Q: What does PBEsol give for CrNi5C2N2 [Cm]?
A: The average nearest-neighbor distance around Cr (CN = 4) is 1.935 angstrom and the average nearest-neighbor distance around Ni (CN = 4) is 2.019 angstrom.